Calculated properties

Within ωB97X-D3(BJ), gaseous TiCl4(PMe3)⁺ (doublet, cation of: tetrachloro(trimethylphosphine)titanium) is found to have a largest ∠Cl–Ti–P of 180 deg.